Simulation summary

Crystal	Space group	Case	Theory	Remark	Result
NaRhS2 (sodium rhodium sulfide)	#164	-	MACE-MPA-0 (machine-learned potential)	-	formation energy per atom -0.74 eV/atom
intermetallic CaZnIn	#157	-	GGA-PBEsol	-	average DOS within approximately ±0.4 eV of the Fermi level 0.587 states/eV per atom
C4Hf5N(110)	#87	thickness t = 10.3 Å	N12	doubtful: it includes the strain energy of another functional's geometry	surface energy per unit area 2.96 J/m2
intermetallic MoPd12Au3	#123	Pt atom occupying an Au lattice site (Pt(Au)) (site 2 of 2), 1 out of 6	GGA-PBEsol	-	a-axis lattice constant 3.900 Å; lattice constant c 15.70 Å; doped-site bond distance d_avg, averaged over the 12 nearest neighbours 2.771 Å; relative change in mean atomic volume -0.407 %